amorphous GaZnO_x (Ga/Zn = 1/1), Ga atom (bonded to 4 O; 3.92 Å from the defect) at an O vacancy (charge 0; the missing O was bonded to 2 Ga and 1 Zn; nearest metals Ga at 1.4 Å, Zn at 1.8 Å, Ga at 2.0 Å, Zn at 3.1 Å and Zn at 3.2 Å) | LAK on r2SCAN geometries (remark: such values missed their lab check; a learned potential made the glass) | ⁷¹Ga C_Q -13.3 MHz
amorphous phase of In-Ga-Zn-O with 2:1:3 cation stoichiometry, O atom (bonded to 3 In and 1 Ga; 2.88 Å from the defect) at an O vacancy holding two H (charge 0; as two H on metals; the missing O was bonded to 3 In and 1 Zn; nearest metals In at 2.0 Å, In at 2.1 Å, Zn at 2.5 Å, In at 2.6 Å and Zn at 3.2 Å) | HSE06 on r2SCAN geometries (remark: such values missed their lab check; a learned potential made the glass) | NQCC C_Q for ¹⁷O 3.63 MHz
amorphous InZnO_x (In/Zn = 1/1), 36 Zn atoms, defect-free, melt-quenched sample 6 | r2SCAN (remark: such values missed their lab check; a learned potential made the glass) | mean absolute ⁶⁷Zn quadrupolar coupling constant C_Q over all sites 22.3 MHz | magnitude of the ⁶⁷Zn quadrupole coupling constant C_Q averaged over the 30 atoms with 4 O nearest neighbors 23.3 MHz | magnitude of the ⁶⁷Zn quadrupole coupling constant C_Q averaged over the 5 atoms with 5 O nearest neighbors 19.5 MHz
bare Ge(100) in the p(2×2) buckled-dimer reconstruction, N atom (bonded to 3 H, and to Ge of the surface) of intact adsorbed NH3, surface coverage 0.78 nm⁻² | PBEsol ΔSCF on r2SCAN+rVV10 geometries (remark: not checked against measurements) | N 1s XPS peak shift in binding energy, referenced to N with 3 bonded H neighbours in NH$_{3}$ vapour 0.48 eV
F_Se in a puckered SnSe single layer without substrate | HSE06 (remark: such sites, shapes and spins missed their lab check) | N_↑ − N_↓ (q = +1) 0.0 μ_B | d(F–Sn) to the nearest neighbour at q = +1 2.14 angstrom | Bader charge on F (q = +1) -0.83 e | N_↑ − N_↓ (q = 0) 1 μ_B | d(F–Sn) to the nearest neighbour at q = 0 2.14 angstrom | Bader charge on F (q = 0) -0.84 e
Si$_{2}$N$_{2}$O-on-silicon system with (001) substrate orientation, Si atom (bonded to 2 O at 1.58 to 1.66 Å and 2 N at 1.72 to 1.87 Å; 2.5 Å from the defect's centre; 1.4 Å into the amorphous Si2N2O from the interface) at a Si dangling bond (backed by two N and one O) (charge +1; 3.6 Å into the amorphous Si2N2O from the interface) in a stack | PBEsol ΔSCF on HSE06 geometries (remark: atoms' shifts narrowly missed their lab check; one small model of the interface; the frozen core made Si's shifts 12% too large in test molecules) | Si 2p CLS vs. the same atom with the defect absent 1.13 eV | initial-state term of ΔE$_{B}$(Si 2p) relative to the same atom in the defect-free model 1.23 eV | final-state term of ΔE$_{B}$(Si 2p) relative to the same atom in the defect-free model -0.10 eV
H-terminated Si(110) (one H per surface Si atom), etch step (*Si)(*SiH)2SiH + H(g) → Si-H-Si, with the radical bridging the two atoms whose bond has parted (H• breaking the Si-Si chain bond), cell area 1.25 nm² | RPBE//r2SCAN+rVV10 (remark: not checked against measurements) | product energy relative to the separated reactants -0.30 eV
Pca2_1 HfO$_{2}$ (111) slab in vacuum (6 cation layers), polar axis along c, 1×2 supercell (90 Å²) with 2 OH⁻ adsorbed on the positive surface and 2 H⁺ on the negative surface, 2 La substituting for Hf and 1 oxygen vacancy, dopants in the outermost cation layer of the negative polar surface | LDA on r2SCAN+rVV10 geometries (remark: not checked against measurements; includes a lasting rearrangement of the host) | La dopant formation energy with hexagonal La$_{2}$O$_{3}$ as source and monoclinic HfO$_{2}$ as sink -1.123 eV per La
N1 Ta1 in Fm$\bar{3}$m, freestanding 1.91 nm thick membrane with (111) surface orientation, made, 15-atomic-layer slab, Ta termination on both surfaces, 300 K, current ∥ [1$\bar{2}$1] | PBEsol on rescaled r2SCAN geometries (remark: not checked against measurements) | ballistic conductance per width G/W at -0.2 eV relative to the Fermi level 21.3 G₀/nm | ballistic conductance per width G/W at -0.1 eV relative to the Fermi level 21.8 G₀/nm | ballistic conductance per width G/W at +0.1 eV relative to the Fermi level 23.9 G₀/nm | ballistic conductance per width G/W at +0.2 eV relative to the Fermi level 24.0 G₀/nm
previously adsorbate-free (110) face of GaAs loaded with 2.2 HCl per square nanometer, 1.35 nm² supercell | r2SCAN+rVV10 (remark: from a provisional projection) | ⟨ICOHP⟩ of intact As–Ga back bonds, before modification, surface As sites taking up 1 added H -5.25 eV | avg. ICOHP (As–Ga back bonds, intact), after modification, surface As bound to 1 added H -4.92 eV
clean InAs(110), reaction CBr4(g) → CBr3* + Br* (dissociative adsorption; CBr3 goes to the In atom and Br to the As atom) at two bonded surface atoms (bare In and bare As), 1.57 nm² cell | r2SCAN+rVV10 (remark: other bonds change too; the saddle may be that of another motion) | ΔZPE of the activation barrier (from an intermediate) -0.01 eV | ZPE correction to the transition state energy, referenced to the separated reactants -0.02 eV
solid Y(thd)3(bipy), hypothetical molecular crystal, P$\bar{1}$, primitive cell containing 2 f.u., structure prototype: the Dy analog | rev-vdW-DF2 (remark: this method missed its lab check on differences between like compounds; probably too high, as the crystal has no thermal expansion or disorder) | ΔS$_{sub}$(298 K, 1 bar) 344 J/(mol K)
low-cristobalite SiO$_{2}$(101) (single-silanol coverage: 4.9 nm⁻²), band of the bend of OH bonded to Si (the lower in wavenumber of 2 such; one mode per cell) at the reacting site after the step O-H* + SiMe2(NMe2)2 → O-SiMe2(NMe2)* + HNMe2, 1.6 nm² surface cell | rev-vdW-DF2 (remark: such values missed their lab check in r2SCAN+rVV10; the product may have lower forms) | harmonic frequency 1042 cm^-1
Cu in Fm$\bar{3}$m, solute element Mg at the (111)-oriented free surface, close-packed A step (square microfacet), unreconstructed vicinal (557) surface, terrace width 12.4 Å, one Mg per 7.6 Å of step length | RPBE on rescaled PBEsol geometries (remark: the same calculation in r2SCAN+rVV10 missed its lab check) | energy gain on moving from the preferred terrace site to the preferred step site (positive if more stable at the step) 0.10 eV | shift in step-edge energy per unit length for terrace-to-step transfer of magnesium -13 meV/Å | log₁₀(θ$_{step}$/θ$_{terrace}$) for the most favorable step and terrace sites in the dilute Boltzmann limit at 25 °C 1.7 | log₁₀(θ$_{step}$/θ$_{terrace}$) for the most favorable step and terrace sites in the dilute Boltzmann limit at 200 °C 1.1 | log₁₀(θ$_{step}$/θ$_{terrace}$) for the most favorable step and terrace sites in the dilute Boltzmann limit at 400 °C 0.8
F⁻-assisted aqueous H$_{2}$O$_{2}$ oxidation of Si-H in the SiH$_{2}$(SiH$_{3}$)-H model cluster of silicon, extra explicit H2O: 3, etchant: 1 M and preassociated, oxidation: multistep | PBE0-D3(BJ)/SMD//B3LYP-D4 (remark: this method missed its lab check; the change with temperature is unreliable) | log₁₀(k$_{TST}$/s⁻¹) per bond (80 °C, [preassociated etchant] = 1 M) -4.5
the aqueous cleavage of the Ge-O bond of Ge(OH)F2-OSiH3 (a cluster model of SiGe's oxide) by HF, 3 further explicit waters, etchant at 1 mol/L, associative path | PBE0-D3(BJ)/SMD//B3LYP-D4 (remark: this method missed its lab check) | fourth transition-state free energy with respect to infinitely separated reactants (germanium–oxygen bond cleavage, 25 °C) 17.6 kJ mol⁻¹ | product-complex free energy at 25 °C, referenced to the free reactants -5.4 kJ mol⁻¹